At the DFT-HSE06 level, Ag on Zn's site next to Al on Zn's site in wurtzite ZnO (P63mc) (charge +1, spin 1/2, about C1 symmetry, nucleus: Zn with 4 O at 1.95 to 2.03 Å, 3.35 Å from the atom with the most spin) (remark: the isotropic part lacks core polarization) shows a principal ⁶⁷Zn hyperfine value (smallest in size) of -6.61 MHz, a principal ⁶⁷Zn hyperfine value (middle in size) of -7.68 MHz and a principal ⁶⁷Zn hyperfine value (largest in size) of -10.0 MHz.